Simulation summary

[DFT-PBEsol] Ta2W, (110) film, about 9 Å thick ({611} on the underlying cubic axes), with Nb for the outermost W: work function φ = 3.59 eV
[DFT-r2SCAN] ZrNbRu2 (Fm-3m), (110) surface, 6.7 Å film: work function φ = 4.36 eV
[DFT-HSE06] orthorhombic Al6NbTi5(001) slab (Immm, orthorhombic), 5.9 Å film: work function φ = 4.17 eV
[DFT-PBEsol] orthorhombic Al3Cu2CoZrHf2(110) slab (Amm2, orthorhombic), 7.5 Å film: work function φ = 3.99 eV